{"compound": "free-standing hexagonal BN monolayer with one N atom replaced by Ge", "method": "dielectric-dependent range-separated hybrid r²SCAN", "remark": "the conduction band edge is a weakly bound state; such values missed their lab check", "(1+/0) defect level below the bottom of the conduction band [eV]": 5.90, "(0/1−) defect level below the bottom of the conduction band [eV]": 3.23}
{"compound": "nitrogen substituting for oxygen in amorphous InGaZnO4 generated with a cooling rate of 270 K/ps", "system": "O site with d(O–Ga) = 1.89 Å and d(O–Zn) = 2.04, 2.04, 2.10 Å in the defect-free cell", "method": "HISS", "remark": "a learned potential made the glass; not checked against measurements, and a related check on crystals missed; a single hole may be bound too weakly; one site in one model; may include the glass's own relaxation", "(1+/0) defect level below the bottom of the conduction band [eV]": 1.01, "(0/1−) defect level below the bottom of the conduction band [eV]": 1.26, "(1+/0) defect level above the top of the valence band [eV]": 2.32, "(0/1−) defect level above the top of the valence band [eV]": 2.08}
{"compound": "interstitial O in amorphous In-Ga oxide (In:Ga = 1:1)", "system": "at a site where it rests at charge 0 as a peroxide ion, with O bonded to Ga at 1.89 Å, In at 2.21 Å, and O bonded to In at 2.15 Å, Ga at 2.27 Å, In at 2.37 Å", "method": "r2SCAN meta-GGA", "remark": "a learned potential made the glass; not checked against measurements, and a related check on crystals missed; a single hole may be bound too weakly; one site in one model", "(0/1−) defect level below the bottom of the conduction band [eV]": 0.75, "(1−/2−) defect level below the bottom of the conduction band [eV]": 0.78, "(0/1−) defect level above the top of the valence band [eV]": 0.76, "(1−/2−) defect level above the top of the valence band [eV]": 0.74}
{"compound": "one N atom replacing one O atom in amorphous Ga-Zn oxide (Ga:Zn atomic ratio 2:1)", "system": "Ga–O bond distances of 1.84, 1.86 and 1.87 Å at this oxygen site before the defect is introduced", "method": "HSE06 hybrid DFT", "remark": "a learned potential made the glass; not checked against measurements, and a related check on crystals missed; a single hole may be bound too weakly; one site in one model", "(1+/0) defect level below the bottom of the conduction band [eV]": 1.50, "(0/1−) defect level below the bottom of the conduction band [eV]": 1.69, "(1+/0) defect level above the top of the valence band [eV]": 1.80, "(0/1−) defect level above the top of the valence band [eV]": 1.62}
{"compound": "a-InGaZnO (In:Ga:Zn = 1:3:2) with one O atom replaced by N", "system": "O site originally coordinated by Ga (1.85 Å) and two In (2.09 and 2.09 Å)", "method": "HSE06 hybrid DFT", "remark": "a learned potential made the glass; not checked against measurements, and a related check on crystals missed; a single hole may be bound too weakly; one site in one model", "(1+/0) defect level below the bottom of the conduction band [eV]": 0.59, "(0/1−) defect level below the bottom of the conduction band [eV]": 0.78, "(1+/0) defect level above the top of the valence band [eV]": 2.35, "(0/1−) defect level above the top of the valence band [eV]": 2.17}
{"compound": "interstitial O in amorphous In-Ga-Zn-O with an In:Ga:Zn atomic ratio of 4:2:3", "system": "site optimized at q = 0 to a peroxide unit, with In neighbors 2.11 and 2.29 Å from one O and 2.17 and 2.21 Å from the other", "method": "HSE06 (relaxed in HSE06)", "remark": "a learned potential made the glass; not checked against measurements, and a related check on crystals missed; the RPA puts such levels lower in energy; one site in one model", "(0/2−) defect level below the bottom of the conduction band [eV]": 0.59}
{"compound": "hydrogen interstitial (H_i) in amorphous In-Ga oxide with In:Ga = 2:1", "system": "N = 180 atoms, sample 5", "method": "HISS", "remark": "a learned potential made the glass; not checked against measurements", "thermodynamic transition level (+1/-1) below EC (most favorable site per charge state, only hydride configurations at q = -1) [eV]": -0.70, "E_CBM − ε(+1/-1), each charge state in its own ground-state site [eV]": -0.61}
{"compound": "O2 molecule at an interstitial site in amorphous InGaZnO with an In:Ga:Zn ratio of 2:1:2", "system": "at a site beside a void where it rests at charge 0 as a triplet O2 molecule, with O bonded to Zn at 2.35 Å, and O bonded to In at 2.56 Å", "method": "HSE06 hybrid DFT", "remark": "a learned potential made the glass; not checked against measurements, and a related check on crystals missed; one site in one model", "(0/2−) defect level below the bottom of the conduction band [eV]": 0.51, "(0/1−) defect level below the bottom of the conduction band [eV]": 0.59, "(1−/2−) defect level below the bottom of the conduction band [eV]": 0.42}